Calculated properties

thermal Ni(tmeda)Cl2/Zn(C2H5)2 ALD process for Ni on Ni(111), doses: 10 Pa for 2 s then 100 Pa for 10 s, with 5 s purges, tmeda: tetramethylethylenediamine; a mean-field microkinetic model on RPBE//rev-vdW-DF2 (worse than guessing on published processes) (remark: this model missed its lab check; the model has no sink for the precursor's carbon, so any that stays limits growth; the precursor may be bound too weakly, as this method favours another spin; unlimited, CVD-like growth from an endless supply of gas, with solid C favoured); net Ni GPC at 400 °C: 1.2 atoms/nm²
thermal ALD of NiSi from sequential Ni(CO)4 and then SiH3N(CH3)2 pulses on mixed Ni/Si-terminated NiSi(010) (b < a < c axis setting), doses: 10 Pa for 2 s then 100 Pa for 10 s, with 5 s purges; a mean-field microkinetic model on RPBE//rev-vdW-DF2 (worse than guessing on published processes) (remark: this model missed its lab check; growth from the precursor alone may be false; the model has no sink for the precursor's carbon, so any that stays limits growth; saturation is unsure, as dense layers rebuild the surface; no growth of NiSi, with solid C favoured; that may be false, as this functional puts deposition too far uphill); net Ni GPC at 200 °C: 0.036 atoms/nm²; net Si GPC at 200 °C: 0.071 atoms/nm²; net Ni GPC at 300 °C: 0.060 atoms/nm²; net Si GPC at 300 °C: 0.12 atoms/nm²; net Ni GPC at 400 °C: 0.092 atoms/nm²; net Si GPC at 400 °C: 0.18 atoms/nm²
thermal ALD of NiSi2 on Si-terminated NiSi2(111) from Ni(iPr-dad)2, then Si3H8, doses: 10 Pa for 2 s then 100 Pa for 10 s, with 5 s purges, iPr-dad: 1,4-diisopropyl-1,4-diazabutadiene; a mean-field microkinetic model on optB88-vdW//rev-vdW-DF2 (worse than guessing on published processes) (remark: this model missed its lab check; growth from the precursor alone may be false; the model has no sink for the precursor's carbon, so any that stays limits growth; no growth of NiSi2; that may be false, as this functional puts deposition too far uphill); net Ni GPC at 100 °C: 0.00 atoms/nm²; net Si GPC at 100 °C: 0.00 atoms/nm²